O at the Σ11 (113) symmetric tilt boundary about [1-10] in fcc Rh, interstitial, 1.19 solute atoms per nm² by DFT-r2SCAN => min. O-Rh interatomic distance, d_min 1.97 Å, Q_Bader of solute O -0.92 e, normal expansion relative to the clean grain boundary 0.06 Å